N on O's site in amorphous InGaZnO4 of low density (5.24 g/cm³), charge +1, as N bonded to an O, with O bonded to Zn at 1.94 Å, In at 2.15 Å, and N bonded to Zn at 2.04 Å, In at 2.22 Å, In at 2.27 Å; DFT-r2SCAN (remark: a learned potential made the glass); R_O-N 1.509 Å; highest harmonic frequency from a partial Hessian of the defect atoms only 772 cm^-1; net Bader charge of that oxygen atom -0.88 e; net Bader charge of that nitrogen atom -0.83 e